## iridium oxide (space group P4_2/mnm), rutile-type structure, shear on (001) along [010], other stresses relaxed
DFT (r2SCAN) results
remark: run without spin, though a magnetic state lies lower at the highest stress
true shear stress (at 1.4% shear strain): 1.64 GPa
true shear stress (at 3.5% shear strain): 4.10 GPa
true shear stress (at 7% shear strain): 8.21 GPa
true shear stress (at 10.5% shear strain): 12.3 GPa
true shear stress (at 14% shear strain): 16.5 GPa
true shear stress (at 17.5% shear strain): 20.6 GPa

## platinum dialuminide (space group Fm-3m), fluorite phase, (110)[1-10] shear deformation with the remaining strain components free to relax
RPBE results
remark: past the first instability in r2SCAN
true shear stress (at 35% shear strain): 12.8 GPa
true shear stress (at 38.5% shear strain): 14.7 GPa
true shear stress (at 42% shear strain): 16.4 GPa
true shear stress (at 42.9% shear strain): 16.8 GPa